With r²SCAN, we obtain for a Ga atom (with a share of the trapped electrons; neighbours O at 1.91, 1.94 and 1.95 Å; nearest metal Ga at 2.43 Å; 1.55 Å from the defect) at an O vacancy with one H 2.9 Å away (charge -1; as H on metal; the missing O was bonded to 4 Ga; the metals nearest to the vacant site are Ga at 1.4 Å, Ga at 1.5 Å, Ga at 2.4 Å, Ga at 3.5 Å and Ga at 3.8 Å) in amorphous In-Ga oxide (In:Ga = 1:5) (remark: a learned potential made the glass; metals trap two of the electrons, and in HSE06 such forms are almost never as stable as charge +1) a gain of s electrons in the atom's sphere (relative to the same atom without the defect) of 0.14. With PBEsol on HSE06 geometries, we obtain for Hf on Si's site next to Si on N's site in beta-Si3N4 (P63/m) (charge -2, spin 1/2, on the N site with 3 Si at a mean 1.74 Å, about C1 symmetry, nucleus: Si with 1 N at 2.21 Å and 2 Si at 2.39 to 2.46 Å, part of the defect and with the most spin) (remark: the isotropic part lacks core polarization) an isotropic ²⁹Si hyperfine coupling a of -13.1 MHz and an axial ²⁹Si hyperfine coupling b (A∥ = a + 2b) of -42.8 MHz. With transition-state theory on r2SCAN+rVV10, we obtain for the reaction CH3* + H* → CH4(g) (recombinative desorption) at facing atoms of two dimer rows (Ge-CH3 and Ge-H) on (001)-(2×1) surface of Si, clean away from the reaction site (2.36 nm² surface cell) (remark: this method missed its lab check on barriers; a bare dimer is flat rather than buckled in some state; a state with two lone dangling bonds may have a lower, spin-polarized form) a log10 of the rate constant of crossing the barrier in s⁻¹ (400 °C) of -3.0, a log10 of the rate constant of crossing the barrier in s⁻¹ (600 °C) of 0.7, a log10 of the rate constant of crossing the barrier in s⁻¹ (800 °C) of 3.0 and a log10 of the rate constant of crossing the barrier in s⁻¹ (1000 °C) of 4.7. Calculations on an O atom (bonded to 4 In; 3.43 Å from the defect) at an O vacancy holding one H (charge +1; as H on metal; the missing O was bonded to 4 In; nearest metals In at 2.1 Å, In at 2.1 Å, In at 2.4 Å, In at 2.5 Å and In at 3.5 Å) in a-In2O3 with HSE06 on r2SCAN geometries (remark: such values missed their lab check; a learned potential made the glass) yield a quadrupole coupling C_Q of ¹⁷O of 1.26 MHz. With RPBE//rev-vdW-DF2, we obtain for SiH3SiH2 adsorbed on Ir(211) precovered with hexafluoroacetylacetonate at 1.6 per nm² (1.82 nm² cell, hfac: hexafluoroacetylacetonate) (remark: the same calculation in rev-vdW-DF2 missed its lab check on clean surfaces; a bond is so stretched that an adsorbate may be little more than its pieces) a formation energy (against SiH4(g) and H2(g)) of -1.29 eV. With RPBE//r2SCAN+rVV10, we obtain for the reaction Hf(OCH3)3* + F* → Hf vacancy + HfF(OCH3)3(g) at a top Hf atom (originally bonded to 6 F; already out on the surface, 6.3 Å from its lattice site) on fluorinated m-HfO2(-111) with 18.3 F/nm² (with surface reconstruction, 1.31 nm² surface cell) (remark: not checked against measurements; includes a rearrangement of the surface; the surface has many rebuilt forms, and lower ones may exist; the surface is metastable, as it has a lower form) a desorption energy of the etch product of -0.20 eV. With PBEsol ΔSCF on r2SCAN+rVV10 geometries, we obtain for a surface O atom (bonded to Ti, and to Ti of the adsorbate; 0.4 Å above the adsorbate-free surface's top heavy atom) beside the adsorbed product of the step O-H* + TiCl4 → O-TiCl3* + HCl on (001)-oriented anatase TiO2 after surface hydroxylation (4.7 × 10¹⁴ terminal OH groups/cm²) (at a coverage of 0.78/nm²) (remark: its lab check passed, but had no case like this; the real surface's full reconstruction is left out; the product may have lower forms) a core-level O 1s binding energy (from the vacuum level of the adsorbate-free surface, calibrated to one measured line) of 535.73 eV and a core-level O 1s binding-energy shift (relative to the substrate's own line) of 0.04 eV. With ωB97M-V//r2SCAN+rVV10 with a CCSD(T) cluster correction, we obtain for the reaction O-H* + SiH(NMe2)3 → O-SiH(NMe2)2* + HNMe2 (first ligand exchange) on Ge(100)-(2×1) with 0.5 ML OH and 0.5 ML H, one of each per dimer, every OH on the same side of the dimer row (1.28 nm² surface cell) (remark: r2SCAN+rVV10 missed its lab check on barriers) an activation barrier (from the adsorbed state) of 0.67 eV, a transition-state energy (relative to the separated reactants) of -0.20 eV, a reverse barrier (from the adsorbed products) of 1.04 eV and an overall barrier (largest rise from any state to a later one, desorption included) of 0.67 eV. Calculations on a free-standing slab model of the anatase (I41/amd) TiO2 (101) surface containing 6 cation layers (2×1 cell, bare, 2 Dy_Ti + 1 V_O per 39 Å² cell, dopants in the second cation layer) with one-shot HSE06 on r2SCAN+rVV10 orbitals and geometries (remark: the same calculation in r2SCAN+rVV10 missed its lab check) yield a segregation energy from the film's middle (negative if favorable) of -0.201 eV per Dy. With HSE06-D3(BJ)//r2SCAN+rVV10, we obtain for the reaction O-H* + O-AlMe(OiPr)* → (O)2Al(OiPr)* + CH4 (later ligand exchange; following O-H* + AlMe2(OiPr) → O-AlMe(OiPr)* + CH4; the grafted Al is bonded to one O and one OH of the surface) on OH- and H-passivated Si(100)-2×1 with one of each per dimer, lined up on opposite sides of the dimer row (1.18 nm² supercell) (remark: r2SCAN+rVV10 missed its lab check on barriers) an activation barrier of 0.86 eV and a reverse barrier (from an intermediate) of 1.28 eV. Calculations on the gas-phase oxidative addition Ru(PhEt) + H2S → RuH(PhEt)(SH) (PhEt: ethylbenzene) with r2SCAN-D4//ωB97X-D3(BJ) (ωB97X-V for some structures) (remark: the same calculation in ωB97M-V missed its lab check on activation energies; spin-contaminated) yield an activation enthalpy at 298 K (from separated reactants, singlet path) of -74.4 kJ/mol. With DD-r2SCAN, we obtain for an Ir dopant on a Zr site in monoclinic zirconium(IV) oxide (P2_1/c) (μ_tot(q = -4) = 1 μB, μ_tot(q = -5) = 0 μB) (remark: it has rearranged away from the named sites; one charge is never the lowest (negative U); such barriers missed their lab check, and real ones can be far lower) a classical capture barrier from the configuration-coordinate curves (electron capture at charge -4) of 0.01 eV and a Marcus capture barrier (electron capture at charge -4) of 0.00 eV.